DFT results

We ran PBEsol on orthorhombic Y$_4$Ni$_3$PdAs$_4$ [#25] and found that its formation energy is -1.1 eV/atom.
We ran LDA on an orthorhombic Co$_3$Pt$_3$Ni$_2$(1 0 0) slab [#71] (9.1 Å slab) and found that its magnetic moment is 1.0 μB/atom.